{"formula": "Co₃Si", "sg": "Pm3̄m", "case": "ferromagnetic order", "xc": "HSE12s", "magnetic moment per atom [Bohr magnetons per atom]": 1.23}
{"formula": "Mg3Hg2STe4", "sg": "R3m", "xc": "HISS", "volume per atom [Å³/atom]": 31.7}
{"formula": "Hf₆VCrMn₈", "sg": "I4/mmm", "xc": "PBEsol", "remark": "doubtful", "magnetic moment per atom [Bohr magnetons per atom]": 0.17}
{"formula": "Li2RhGa", "sg": "F-43m", "case": "-1.2% biaxial strain in the (001) plane", "xc": "PBEsol", "remark": "without LO-TO splitting", "maximum zone-center phonon frequency (no LO-TO splitting) [1/cm]": 448}
{"formula": "InGa₂BP₄", "sg": "Pm", "xc": "r2SCAN", "volume per atom [Å³/atom]": 19.2}
{"formula": "TaP", "sg": "I4₁md", "case": "ε_biax = -1.5% in the (100) plane", "xc": "r2SCAN", "length of lattice vector c [Å]": 11.25, "crystal density [g/cc]": 11.36, "mean nearest-neighbor separation [Å]": 2.510, "shortest P–X distance (X in the first shell) [Å]": 2.500, "d_max from P to its first coordination shell [Å]": 2.525, "strain along the (100) plane normal [%]": 1.317, "expt.": "unstrained TaP (NbAs type, I41md): a = 3.319, c = 11.341 Å; unstrained TaP (tetragonal, I41md): density 11.15 g/cm³"}
{"formula": "InF₃", "sg": "R3̄c", "case": "ε_biax = +1.5% in the (0001) plane", "xc": "PBEsol", "remark": "without LO-TO splitting", "maximum zone-center phonon frequency (no LO-TO splitting) [1/cm]": 585}
{"formula": "ZrMoWO₈", "sg": "Cm", "case": "-0.75% [010] uniaxial strain", "xc": "SevenNet-0 (machine-learned potential)", "volume per atom [Å³/atom]": 18.1}
{"formula": "Ca₂LaPt₂PdGe₃", "sg": "Amm2", "case": "at the lattice parameters of Ca₂LaPt₂PdSn₃", "xc": "optPBE-vdW", "electronic density of states near the Fermi level (within about 0.2 eV) [states/eV per atom]": 0.591}
{"formula": "Ir₂InB", "sg": "Cmcm", "case": "+1% [010] uniaxial strain", "xc": "PET-OMat-S (machine-learned potential)", "volume per atom [Å³/atom]": 14.1}
{"formula": "Ga₄PAsSb₂", "sg": "I4̄2m", "xc": "PBEsol", "remark": "doubtful: the gap is so narrow that the bands may be inverted", "directionally averaged hole effective mass (harmonic mean) [m0]": 0.050}
{"formula": "Ba₂GaNbO₆", "sg": "P4/mmm", "case": "uniaxially strained by -2.4% along [100], zero transverse strain", "xc": "r²SCAN+D3(BJ)-ATM", "elastic strain energy [meV per atom]": 8.218, "uniaxial normal stress (compression negative) [GPa]": -8.660}
{"formula": "Hg₃GeO₄", "sg": "P1", "case": "ε_biax = -1.5% in the (100) plane", "xc": "r²SCAN+D3(BJ)", "calculated band gap [eV]": 2.01}
{"formula": "VTaS₄", "sg": "P1̄", "xc": "HSE06", "remark": "doubtful: it includes the strain energy of another functional's geometry", "formation energy from the elements [eV atom⁻¹]": -0.92}
{"formula": "TiTcPdAl", "sg": "F4̄3m", "xc": "PET-OMat-S (machine-learned potential)", "lowest optical-branch frequency at the BZ center (negative for an imaginary mode) [1/cm]": 205.5}
{"formula": "La10Ag8ZnCu", "sg": "I4/mmm", "xc": "PBEsol", "formation energy from the elements [eV atom⁻¹]": -0.21}
{"formula": "Ir₂PtAl₃", "sg": "P4/mmm", "xc": "HSE12", "calculated band gap [eV]": 0.00}
{"formula": "Ti₂NbWCo₄Al₄", "sg": "Cm", "xc": "vdW-DF-C09", "electronic density of states near the Fermi level (within about 0.4 eV) [states/eV per atom]": 0.694}
{"formula": "Ta₄Nb₅", "sg": "I4/mmm", "xc": "SG4", "volume per atom [Å³/atom]": 17.6}
{"formula": "SrAuGe₃", "sg": "I4mm", "xc": "PET-OMAD-S (machine-learned potential)", "elastic constant C44 [GPa]": 28.89, "Poisson's ratio (Hill)": 0.349, "aggregate compressional wave velocity V_P [km s⁻¹]": 3.580, "polycrystalline shear wave velocity [km s⁻¹]": 1.725, "Θ_D (elastic) [K]": 208.5}
{"formula": "CaAuBi", "sg": "P6₃mc", "case": "ε_biax = +1.5% in the (0001) plane", "xc": "HSE06", "calculated band gap [eV]": 0.00}
{"formula": "Sc₂RuCu", "sg": "Fm3̄m", "xc": "r2SCAN", "formation energy from the elements [eV atom⁻¹]": -0.49}
{"formula": "In₂Se", "sg": "Fmm2", "case": "at a pressure of 6 GPa", "xc": "r2SCAN", "volume per atom [Å³/atom]": 22.4}
{"formula": "PbBi₂O₆", "sg": "P3̄1m", "case": "at the lattice parameters of CaBi₂O₆", "xc": "r2SCAN", "elastic constant C33 [GPa]": 109.6, "elastic constant C44 [GPa]": 48.76, "Poisson's ratio (Hill)": 0.351, "aggregate compressional wave velocity V_P [km s⁻¹]": 4.420, "polycrystalline shear wave velocity [km s⁻¹]": 2.117, "Θ_D (elastic) [K]": 288.5}
{"formula": "AgCuIn₂Te₄", "sg": "I4̄", "xc": "PET-OMat-S+D3(BJ) (machine-learned potential)", "volume per atom [Å³/atom]": 31.6}
{"formula": "CoPdGeSi₃", "sg": "R3m", "xc": "HSE12+SOC", "electronic density of states near the Fermi level (within about 0.2 eV) [states/eV per atom]": 0.144}
{"formula": "Sr₆Pt₂Au", "sg": "P3̄1m", "xc": "r2SCAN", "volume per atom [Å³/atom]": 39.0}
{"formula": "NaAuTe2", "sg": "C2/m", "case": "+2% biaxial strain in the (001) plane", "xc": "HSE06", "calculated band gap [eV]": 0.00}
{"formula": "MnBiO3", "sg": "Pm-3m", "xc": "PBEsol", "electronic density of states near the Fermi level (within about 0.2 eV) [states/eV per atom]": 0.306, "DOS spin polarization near E_F [%]": -30.25, "max. atomic spin moment m_s [μB]": 3.131, "expt.": "MnBiO3 (monoclinic perovskite, C2): ordered moment 3.2 μB (for Mn, 20 K, neutron powder diffraction)"}
{"formula": "Ti₂FeCo", "sg": "P4/mmm", "xc": "PBEsol", "magnetic moment per atom [Bohr magnetons per atom]": 0.18}
{"formula": "C₅H₅NO₃S", "sg": "P2₁/c", "xc": "LDA", "calculated band gap [eV]": 2.72}
{"formula": "V₃IrRh", "sg": "Cmmm", "xc": "r2SCAN", "electronic density of states near the Fermi level (within about 0.4 eV) [states/eV per atom]": 0.972}